| Compound | Space group | Functional | Remark | net spin moment [Bohr magnetons per atom] |
|---|---|---|---|---|
| LiBaSb | P4/nmm | r2SCAN | - | 0.00 |
| Mg₃AuGa₃ intermetallic | C2/m, no. 12 | r2SCAN | - | 0.00 |
| Sc₅Sn₃ intermetallic | P6₃/mcm, no. 193 | r2SCAN | - | 0.00 |
| La7MnTa8O8N16 | P1 | HSE06 | the magnetic order is undecided | 0.10 |